| Formula | Symmetry | Case | Theory | Calculated bandgap energy [eV] |
|---|---|---|---|---|
| intermetallic La4RuCu | Cmmm | - | HSE | 0.00 |
| HfTl2Br2I4 | C2/m | - | PBEsol0 | 3.63 |
| zirconium vanadium carbide (ZrVC) | I-42d | - | HSE12s | 0.00 |
| intermetallic Ta2V | I4/mmm | on the lattice of Ta2Nb | HSE | 0.00 |
| TeCl3 | Cm | - | DSH | 4.84 |
| lanthanum zinc silicide (LaZn3Si) | Fmm2 | - | AM05 | 0.00 |
| AlIn3P3Sb | Pmm2 | - | optB88-vdW | 0.39 |
| In2GaAlSb3As | P1 | +1% biaxial strain in the (001) plane | HSE | 0.70 |
| magnesium yttrium selenide (MgY2Se4) | R-3m | - | HSE06+D3(BJ) | 2.34 |
| NaRbTeCl6 | P312 | - | r²SCAN | 3.41 |
| Al4N3P | Pm | +1.5% biaxial strain in the (001) plane | HISS | 2.14 |
| cesium potassium magnesium antimonide (CsKMg2Sb2) | P4mm | - | mBEEF | 1.50 |